Compound & Symmetry & Case & Functional & Result \\
\hline
NiCoMg & Amm2 & - & r²SCAN+rVV10 & G-modulus 63 GPa; Young's modulus (Y) 163 GPa \\
chalcopyrite ZnSiAs$_{2}$ & - & - & a photovoltaic cell's simulation (drift-diffusion, with HSE06's gap and AMSET on r²SCAN's bands) & η$_{cell}$ under solar irradiation 6.83 %; fill factor (FF) under sunlight 79 %; J$_{sc}$/P$_{in}$ under sunlight 98 mA/W; open-circuit photovoltage under sunlight 0.89 V \\
RuSc$_{3}$C$_{4}$ & Immm & (101) face & DFT (r2SCAN) & work function 2.82 eV \\
Cu3Co3Te2O12 & I213 & - & r²SCAN+U & K$_{0}$ 162 GPa \\